At the r²SCAN level, the V 2p core level of gallium vanadium oxide (GaVO4) (Cmcm) (reference: vanadium, in space group 229) shows a binding energy from the valence band top of 514.36 eV, a binding energy shift of 2.26 eV, an initial state part of the shift of 0.25 eV and a screening part of the shift of 2.01 eV.

At the HSE level, the Zr 3d5/2 core level of zirconium vanadium oxide (ZrV2O7) (Pa-3) shows a binding energy from the valence band top of 177.88 eV.